Calculated properties

crystal	symmetry	functional	density of states within about 0.4 eV of the Fermi level [states/eV per atom]
NbMo5	P2/m, No. 10	HSE06 hybrid DFT	0.419